{"compound": "TaC (tantalum(IV) carbide)", "space_group": "Fm3̄m", "method": "r²SCAN+rVV10 on rescaled r²SCAN geometries", "formation energy [eV/atom]": -0.72, "measured": "formation enthalpy = -144.7 kJ/mol (298 K)"}
{"compound": "ZnO (hexagonal, P63mc) with 2.78% S occupancy on the O site (1.2×10²¹ cm⁻³)", "system": "neutral dopants in a periodic supercell, undoped r2SCAN lattice parameters, without SOC", "method": "LAK on r²SCAN geometries", "remark": "not checked against measurements", "Ω_cell × rms electron–dopant matrix element Mkk′ for k and k′ 0.60 Å⁻¹ apart at 1.05 eV from the band edge [eV Å³]": 40}
{"compound": "dissociative electron attachment to gas-phase Cu(PF₃) giving Cu⁻ + PF₃", "method": "r²SCAN-D4//ωB97X-D3(BJ)", "remark": "not checked against measurements", "thermodynamic threshold energy at 0 K [eV]": -0.56}
{"compound": "a-HfO₂ with an OH site density of 6.7 sites/nm²", "system": "reaction O-[C3H9Si]* + MoO2Cl2 → O-MoOCl2(O[C3H9Si])* at a full inhibitor layer of (dimethylamino)trimethylsilane (bound by SiMe3(NMe2) + H* → SiC3H9* + C2H7N; 2.5 per nm²), at a gas pressure of 10 Pa, in a 1.19 nm² simulation cell", "method": "transition-state theory on rev-vdW-DF2//r²SCAN+rVV10", "remark": "not checked against measurements; an unconfirmed saddle; one patch of a glass that a learned potential made; with estimated vibrations", "common logarithm of the forward reaction rate coefficient (per second, from the adsorbed state) at 400 °C": 2.7}
{"compound": "reactant complex of the gas-phase oxidative addition Ir(acac)(CO) + H2O → IrH(acac)(OH)(CO)", "system": "singlet; acac: acetylacetonate", "method": "PBE0-D3(BJ)//ωB97X-D3(BJ)", "remark": "not checked against measurements", "H(298 K) − ΣH(free reactants, 298 K) [kJ/mol]": -121.9}
{"compound": "antiparallel bilayer PtSe₂ sliding from AbC AcB to AbC BaC stacking", "system": "out-of-plane pressure of 1 GPa, stacking labeled bottom to top, anions in uppercase", "method": "HSE06-D3(BJ) on r²SCAN+rVV10 geometries", "remark": "not checked against measurements", "change in electrostatic potential difference across the slab (vacuum above minus vacuum below) [mV]": -210.7, "switchable out-of-plane polarization P_2D (half the absolute change in dipole per area) [pC/m]": 0.933}
{"compound": "dissociative electron attachment to gas-phase CoOF yielding F⁻ and CoO", "method": "ωB97M-V//ωB97X-D3(BJ)", "remark": "not checked against measurements", "thermodynamic threshold energy at 0 K [eV]": 1.58}
{"compound": "Ru(0001)-(2×2) with 0.25 ML of O in hcp sites", "system": "Hf atom (in C11H13Hf; bonded to 11 C, and to O of the surface) of reacted HfCp2Me2 (split into C11H13Hf (on O) and CH3 (on Ru)), 0.99 nm⁻² coverage", "method": "PBEsol ΔSCF on r²SCAN+rVV10 geometries", "remark": "not checked against measurements; other products may be lower; less sure for a transition metal in a compound", "core-level Hf 4f7/2 binding-energy shift (relative to Hf bonded to 12 C in gaseous HfCp2Me2, after adding the adsorbate-free surface's work function) [eV]": -0.09}
{"compound": "AlN (wurtzite), Zn content 16.7% and Si content 16.7% of cation sites", "system": "(0001)-oriented film at -3% biaxial strain, single Al₃₂Zn₈Si₈N₄₈ special quasirandom structure", "method": "r²SCAN", "remark": "the same calculation in r2SCAN+rVV10 missed its lab check", "thickness-extensional coupling factor squared, k_t² [%]": 1.3}
{"compound": "clean GaN(000-1)-2×2 with Ga adatoms", "system": "reaction Ga(CH3)3(g) → Ga(CH3)2* + CH3* (dissociative adsorption; Ga(CH3)2 goes to the N rest atom and CH3 to the Ga adatom) at an adatom and the nearest rest atom (bare Ga and bare N), 1.05 nm² cell", "method": "RPBE//r²SCAN+rVV10", "remark": "r2SCAN+rVV10 missed its lab check on barriers", "activation barrier from the adsorbed state [eV]": 0.03, "apparent activation energy (TS relative to the separated reactants) [eV]": -0.55, "reverse activation energy [eV]": 1.58}
{"compound": "β-trisilicon tetranitride", "system": "Cᵢ, net spin moment: 0 μB for charge +2, 1 μB for charge +1", "method": "r²SCAN", "remark": "such barriers missed their lab check, and real ones can be far lower", "classical hole trapping barrier from configuration-coordinate potential energy curves, defect charge +1 before capture [eV]": 0.21, "Eb (Marcus), hole capture, q = +1 [eV]": 0.17}
{"compound": "dissociation of adsorbed HCHO into HCO* and H* on Al-terminated θ-CuAl₂(001)", "method": "RPBE//rev-vdW-DF2", "forward activation barrier from the adsorbed reactant [eV]": 1.45, "transition-state energy referenced to the vapor-phase reactant [eV]": -0.44}
{"compound": "bare Cu(111)", "system": "reaction tBuCOOH → C5H9O2* + H* (by C-H scission; tBuCOOH = pivalic acid), 0.88 nm² cell, gas at 10 Pa", "method": "transition-state theory on r²SCAN+rVV10", "remark": "this method missed its lab check on sticking probabilities; assumes that the H is carried off; with estimated vibrations", "log10 of the site-normalized net reaction rate in s⁻¹ at 150 °C, with competing channels neglected": -7.4, "log10 of the site-normalized net reaction rate in s⁻¹ at 250 °C, with competing channels neglected": -6.0, "log10 of the site-normalized net reaction rate in s⁻¹ at 350 °C, with competing channels neglected": -5.0, "log10 of the site-normalized net reaction rate in s⁻¹ at 450 °C, with competing channels neglected": -4.2}
{"compound": "bare TiN(100)", "system": "HfCl4 adsorbed on a full inhibitor layer of trimethoxy(propyl)silane (bound by Si(nPr)(OMe)3 → SiC5H13O2* + CH3O*; 1.7 per nm²), 1.78 nm² cell", "method": "optB88-vdW//r²SCAN+rVV10", "remark": "not checked against measurements; its electronic state is in doubt", "energy of molecular adsorption, with negative values meaning bound [eV]": -0.65}
{"compound": "Si(001) with an overlayer of Si₃N₄", "system": "N atom (bonded to 1 H at 1.02 Å and 2 Si at 1.70 to 1.72 Å; at the interface) in a stack", "method": "r²SCAN ΔSCF on HSE06 geometries", "remark": "atoms' shifts narrowly missed their lab check; one small model of the interface", "ΔBE(N 1s) vs. the amorphous Si₃N₄ interior mean [eV]": -0.48}
{"compound": "amorphous mixed oxide of indium, gallium and zinc in the atomic proportions 3:1:1", "system": "O atom (bonded to 3 In and 1 Ga; 3.37 Å from the defect) at interstitial H (charge -1; as H on metal; nearest metals In at 2.0 Å, In at 2.0 Å, In at 2.8 Å, In at 2.9 Å and In at 3.0 Å)", "method": "HSE06 on r²SCAN geometries", "remark": "such values missed their lab check; a learned potential made the glass; usually not the lowest form at this charge; includes a lasting rearrangement of the glass", "¹⁷O quadrupole coupling constant (C_Q) [MHz]": 2.38}
{"compound": "amorphous InGaZnO4 (cooled at 3 K/ps)", "system": "Ga atom (bonded to 4 O; 3.55 Å from the defect) at interstitial H (charge +1; as a hydroxyl; nearest metals Zn at 2.4 Å, In at 2.6 Å, In at 2.7 Å, Zn at 2.9 Å and Zn at 3.0 Å)", "method": "r²SCAN", "remark": "not checked against measurements; a learned potential made the glass; without the cell's charged background, about 0.2 eV higher per unit of positive charge; with the core hole its sign may differ", "initial-state gallium 1s core-electron binding energy minus its mean value in the film without defects [eV]": 0.11, "change in the atom's initial-state Ga 1s binding energy on introducing the defect [eV]": 0.30}
{"compound": "gas-phase dissociative electron attachment e⁻ + GaCl(OiPr) → GaCl + OiPr⁻", "method": "r²SCAN-D4//ωB97X-D3(BJ)", "remark": "not checked against measurements", "thermodynamic threshold energy at 0 K [eV]": -0.05}
{"compound": "wurtzite Al0.67Sc0.33N with Gd on 16.7% of the cation sites", "system": "stress-free, one quasi-random Al24Sc16Gd8N48 cell, single domain", "method": "r²SCAN", "remark": "not checked against measurements", "elastic constant C11 [GPa]": 248, "elastic constant C12 [GPa]": 140, "elastic constant C13 [GPa]": 125, "elastic constant C33 [GPa]": 180, "elastic constant C44 [GPa]": 88}
{"compound": "an adlayer of CH3 on Co/Si-terminated CoSi2(110)", "system": "1.21 nm² cell", "method": "optB88-vdW//rev-vdW-DF2", "remark": "not checked against measurements", "average adsorption energy per adsorbate at a coverage of 11.5 nm⁻² (negative if bound) [eV]": -1.63}
{"compound": "the reaction CH3NH* → CH2NH* + H* on N-terminated ε-TaN(10-11)", "method": "rev-vdW-DF2", "remark": "this method missed its lab check", "forward activation barrier from the adsorbed reactant [eV]": 0.95}
{"compound": "fcc iridium", "space_group": "Fm3̄m", "system": "interstitial C (Cᵢ) diffusion, path: the lowest for long-range travel", "method": "PBEsol", "migration energy [eV]": 1.70}
{"compound": "antiparallel bilayer of Bi2Se3 on InSe in AbbA CbAcB stacking", "system": "registry given bottom first, anions in caps, strained to a shared lattice constant a", "method": "HSE06 on r²SCAN+rVV10 geometries", "remark": "not checked against measurements", "E_VBM relative to the top-surface vacuum level, at k = Γ + 0.12(K − Γ) [eV]": -6.010, "wavefunction weight on layer 1 from the bottom at the valence band edge Ev [%]": 53, "wavefunction weight on layer 2 from the bottom at the valence band edge Ev [%]": 47, "CBM energy at the Γ point referenced to the top-surface vacuum level [eV]": -4.748, "layer 1 character of the conduction-band minimum (bottom layer = 1) [%]": 7, "layer 2 character of the conduction-band minimum (bottom layer = 1) [%]": 93}
{"compound": "TiAl₃ (titanium trialuminide)", "space_group": "I4/mmm", "system": "Cu impurity, Δμi ≤ 0 and vacancy E_f ≥ 0 as the only bounds on the rich limits, no limits from other compounds", "method": "r²SCAN", "remark": "this method missed its lab check; this route is in doubt", "equilibrium activation energy Q for diffusion via Al vacancies in the Ti-rich limit, measured from its lowest-energy site [eV]": 3.12, "activation energy for Al-vacancy-mediated diffusion at equilibrium under Al-rich conditions, referenced to the most stable site [eV]": 4.07}
{"compound": "OSG (SiCOH) with one methyl group per three Si atoms (modeled as Si₃₀C₁₀O₅₅H₃₀)", "system": "one CO2 molecule, most stable location in one simulation box, center-to-nearest-atom distance in undisturbed glass: 2.47 Å, shortest contact: C···H 2.62 Å", "method": "PBE0-D3(BJ) on r²SCAN+rVV10 geometries", "remark": "not checked against measurements; the glass is a bond-switching model", "solution energy E_sol (gas-phase reference, negative = bound) [eV]": -0.33}
{"compound": "HF-modified hydroxylated α-cristobalite SiO₂(101), starting from 4.9 single silanols per nm² and adsorbing 1.2 HF per nm²", "system": "1.63 nm² slab cell", "method": "r²SCAN+rVV10", "remark": "from a provisional projection", "initial mean ICOHP of intact Si–O backbonds, surface Si later bonded to 1 added F [eV]": -9.00, "mean ICOHP of remaining silicon–oxygen back bonds after the modification at surface Si attached to 1 added F [eV]": -9.24}
{"compound": "gaseous GeCl", "system": "name: chlorogermylidyne radical", "method": "ωB97M-V//ωB97X-D3(BJ)", "Ge 4p weight in the excess-electron MO of the relaxed anion [%]": 92, "Cl 3p weight in the excess-electron MO of the relaxed anion [%]": 6, "rms radius of the added electron's orbital at the anion equilibrium geometry [Å]": 2.0}
{"compound": "H adatom on a bare Co(0001) slab", "system": "adsorbate density 1.19 nm^-2", "method": "vdW-DF2", "shortest H_ads–Co_surf bond distance [Å]": 1.78}
{"compound": "amorphous In-Ga-Zn oxide (In:Ga:Zn = 5:1:6)", "system": "In atom (bonded to 5 O; to 6 O without the defect; 3.35 Å from the defect) at an O vacancy (charge +2; the missing O was bonded to 2 In and 1 Ga; nearest metals In at 2.2 Å, Ga at 2.5 Å, Zn at 3.2 Å, Zn at 3.3 Å and In at 3.3 Å)", "method": "r²SCAN", "remark": "not checked against measurements; a learned potential made the glass; includes a lasting rearrangement of the glass; without the cell's charged background, about 0.2 eV higher per unit of positive charge; with the core hole its sign may differ", "initial-state indium 1s core-electron binding energy minus its mean value in the film without defects [eV]": 0.11, "change in the atom's initial-state In 1s binding energy on introducing the defect [eV]": -0.42}
{"compound": "c-elemental silicon", "system": "Clᵢ, net spin moment: 0 μB for charge +1, 1 μB for charge 0", "method": "HISS", "remark": "depends on the cell's size; such values missed their lab check", "PL band width W(0 K) for hole capture by the 0 state [eV]": 0.07}
{"compound": "bcc W(110) / 1 atomic plane of hcp Ti(0001) / bcc W(110) junction", "system": "listed bottom to top, 15:14:15 surface-cell match, strain ≤ 1.3%, close-packed rows parallel", "method": "RPBE", "remark": "the same calculation in r2SCAN missed its lab check; an idealized interface; a layer is distorted or partly rebuilt", "work of adhesion between the Ti and the upper W [J m⁻²]": 4.82}
{"compound": "amorphous indium-zinc oxide (1:5 In:Zn)", "system": "O atom (bonded to 1 In and 3 Zn at 2.01 to 2.12 Å), melt-quench model no. 2, without defects", "method": "r²SCAN", "remark": "such values missed their lab check; a learned potential made the glass; the sign means little, as η is near 1", "¹⁷O quadrupole coupling constant (C_Q) [MHz]": -2.87, "electric-field-gradient (EFG) asymmetry η": 0.98}